Computed values

Within rigid-ion Morse (force field), CaAl2Si2O8 (P-3, no. 147) (remark: without LO-TO splitting) is found to have a highest phonon wavenumber at q = 0 (without LO–TO splitting) of 984 cm^-1. In2AlGaTeSe3 (Cm) was studied in DFT (PBEsol), where its average volume per atom equals 26.7 Å^3/atom. Ca4Ir2Pt2C3N (Fmmm, no. 69) was studied in PET-OMat-S (machine-learned potential), where its average volume per atom equals 17.6 Å^3/atom. LiHfIrSn (F-43m, no. 216) was studied in DFT (PBEsol), where its elastic constant C44 equals 110.6 GPa, its νH equals 0.279, its longitudinal wave velocity of the polycrystalline aggregate equals 4.581 km s⁻¹, its shear sound speed (polycrystalline) equals 2.537 km s⁻¹ and its θD from the mean sound velocity equals 331.7 K. MoPt2Se4Te2 (C2/m, no. 12) was studied in r²SCAN+rVV10, where its average DOS within approximately ±0.2 eV of the Fermi level equals 0.275 states/eV per atom, its spin polarization around the Fermi energy equals 38.67 %, its Voigt–Reuss–Hill shear modulus equals 20.23 GPa, its Young's modulus (Voigt–Reuss–Hill average) equals 52.98 GPa, its largest atomic spin magnetic moment equals 2.017 Bohr magnetons and its νH equals 0.309. Within r²SCAN+D4, ordered Mg0.25Zn0.75Se (P-43m, no. 215) is found to have an average volume per atom of 23.3 Å^3/atom. Within LDA+SOC, Fr2GeCl4 (I4/mmm, no. 139) is found to have a computed Eg^dir of 1.513 eV. Within r2SCAN meta-GGA, MgAg2GeSe4 (I-4) (+1.6% uniaxial strain along [100], other dimensions held) is found to have a computed band gap of 0.96 eV. Within HISS, ordered Cd0.25Mg0.75S0.5Te0.5 (Pm, no. 6) (-0.75% isotropic strain within the (001) plane) is found to have a computed band gap of 2.19 eV. Within HSE06 hybrid DFT, Sc2GaN3 (Immm) is found to have a computed band gap of 1.97 eV. Within r2SCAN meta-GGA, Co2PtNiAl2 (P4mm, no. 99) is found to have an E_form of -0.39 eV per atom. TaSnSSe3 (P3m1, no. 156) ([11-20]–[1-100] shear strain: +4.5%) was studied in rVV10, where its computed band gap equals 0.00 eV. Within HSE12, SrPd2SiAs (I4mm, no. 107) (in the unit cell of SrPd2SiP) is found to have a lowest zone-center optical phonon frequency (negative if imaginary) of 97.74 cm^-1. Within PBEsol0+SOC, Cd2Mg2SeTe3 (R3m) is found to have a computed band gap of 2.24 eV. NbTaW2Si2 (Fmm2) was studied in DFT (PBEsol), where its longitudinal wave velocity of the polycrystalline aggregate equals 5.669 km s⁻¹, its shear sound speed (polycrystalline) equals 3.060 km s⁻¹ and its θD from the mean sound velocity equals 411.9 K. Within r²SCAN+D3(BJ), Sr2TlIO6 (R3, no. 146) is found to have a low-frequency dielectric constant of 12.3. Within PET-OMAD-S (machine-learned potential), In2Al2NP3 (Pmm2, no. 25) (uniaxial [010] strain of +3%, laterally clamped) is found to have a lowest zone-center optical phonon frequency (negative if imaginary) of 67.15 cm^-1. Within r²SCAN+rVV10, ScCoPtAg (Pmmm, no. 47) (remark: doubtful: the cell and its end members may not have kept one structure) is found to have a ΔE_mix vs. P4/mmm ScPt2Ag and P4/mmm ScCo2Ag of 10.02 meV atom⁻¹. Within PET-OMat-S (machine-learned potential), SrGe2S3 (P-3m1, no. 164) is found to have an E_form of -0.79 eV per atom. Mn2OsSn (F-43m, no. 216) was studied in HSE06 hybrid DFT, where its average volume per atom equals 16.1 Å^3/atom. Within r2SCAN meta-GGA, Ca2EuLa3Zn3In3 (Imm2, no. 44) is found to have an E_form of -0.47 eV per atom. Within r2SCAN meta-GGA, GaO (Immm, no. 71) is found to have an average volume per atom of 13.5 Å^3/atom. HfRe3S6Te2 (P3m1, no. 156) was studied in r²SCAN+D3(BJ), where its E_form equals -0.55 eV per atom. Within DFT (PBEsol), Pt2AuHg3 (P4/mmm, no. 123) (at 3 GPa) is found to have a computed band gap of 0.00 eV.